Formula  Case  Method  Remark  Activation barrier (from the adsorbed state) [eV]  Transition-state energy (relative to the separated reactants) [eV]  Reverse barrier (from the adsorbed products) [eV]  Overall barrier (largest rise from any state to a later one, desorption included) [eV]
α-cristobalite SiO$_{2}$(101) slab with 4.9 single Si–OH groups per square nanometer of surface  reaction Al-O-H* + SiH(NMe2)3 → Al-O-SiH(NMe2)2* + HNMe2 (next cycle's ligand exchange; following O-H* + AlMe3 → O-AlMe2* + CH4 and then O-AlMe2* + H2O → O-AlMe(OH)* + CH4 and then O-AlMe(OH)* + H2O → O-Al(OH)2* + CH4; the grafted Al is bonded to one O and one OH of the surface), slab area 1.63 nm² per cell  rev-vdW-DF2//r2SCAN+rVV10  r2SCAN+rVV10 missed its lab check on barriers; the saddle covers only part of the step; the starting surface has a lower form  0.83  -0.23  1.00  0.83